Calculated properties

## AlRhRuTi in No. 216, (110) slab, 6.4-Å-thick slab
DFT (r2SCAN) results
mean distance to the nearest neighbour: 2.551 Å
distance between the film's outermost nuclei: 4.481 Å
shortest distance between two atoms: 2.519 Å

## ordered Ta2W0.5Mo0.5, (110) film, thickness ~9 Å, Fe replacing the outermost W atoms
DFT-PBEsol results
mean distance to the nearest neighbour: 2.614 Å
height between the outermost atoms: 6.649 Å
distance from a replaced site to the nearest atom of the rest of the film: 2.495 Å

## GaAl2B3N6 in No. 157, (10-10) slab, 12.8-Å-thick slab
DFT (r2SCAN) results
mean distance to the nearest neighbour: 1.605 Å
distance between the film's outermost nuclei: 11.80 Å
shortest distance between two atoms: 1.439 Å

## GaIn5As2Sb4 in No. 5, (100) slab, 20.1-Å-thick slab
DFT (r2SCAN) results
mean distance to the nearest neighbour: 2.660 Å
distance between the film's outermost nuclei: 18.58 Å
shortest distance between two atoms: 2.531 Å

## Po3Bi2 in No. 166, sheet, 1 monolayer
r²SCAN+D3(BJ) results
mean distance to the nearest neighbour: 3.174 Å
height between the outermost atoms: 7.784 Å
lattice constant a: 4.459 Å

## ordered Cd0.2Hg0.6Zn0.2Te in No. 44, (100) slab, 4.5-Å-thick slab
hybrid DFT (HSE06) results
mean distance to the nearest neighbour: 2.708 Å
distance between the film's outermost nuclei: 2.911 Å
shortest distance between two atoms: 2.583 Å

## Sn2Ni4Sr, (101) film, thickness ~8 Å, Pd replacing the outermost Ni atoms
DFT-PBEsol results
mean distance to the nearest neighbour: 2.567 Å
height between the outermost atoms: 7.859 Å
distance from a replaced site to the nearest atom of the rest of the film: 2.479 Å

## LuFrS2, (11-20) film, ~8 Å thick, indexed on the ordered crystal's axes, outermost Fr replaced by Rb
DFT-PBEsol results
mean distance to the nearest neighbour: 2.779 Å
height between the outermost atoms: 6.483 Å
distance from a replaced site to the nearest atom of the rest of the film: 3.599 Å

## YRh2Zn2 in P4/mbm, (101) surface, 11.2 Å film
DFT (r2SCAN) results
mean distance to the nearest neighbour: 2.578 Å
distance between the film's outermost nuclei: 10.15 Å
shortest distance between two atoms: 2.488 Å

## ZnIr2Sc3 in No. 123, (101) slab, 9.1-Å-thick slab
DFT (r2SCAN) results
mean distance to the nearest neighbour: 2.691 Å
distance between the film's outermost nuclei: 7.836 Å
shortest distance between two atoms: 2.550 Å

## In2Al3P4Sb in R3m, (11-20) surface, 8.2 Å film
hybrid DFT (HSE06) results
mean distance to the nearest neighbour: 2.424 Å
distance between the film's outermost nuclei: 7.226 Å
shortest distance between two atoms: 2.317 Å

## ordered Hf0.5Ti0.5NbGe in No. 107, (100) slab, 3.8-Å-thick slab
DFT (r2SCAN) results
mean distance to the nearest neighbour: 2.627 Å
distance between the film's outermost nuclei: 2.136 Å
shortest distance between two atoms: 2.497 Å